compound	system	method	Ge–C distance for the bond formed in the reaction, in the product [Å]	H–C distance for the bond formed in the reaction, in the product [Å]
otherwise hydrogen-covered (0001) face of 4H-SiC with bilayer steps	reaction GeH4(g) → GeH3* + H* (dissociative adsorption) at two neighbouring atoms of a step's edge (bare C and bare C), lateral cell area of 2.62 nm²	r2SCAN+rVV10	2.01	1.10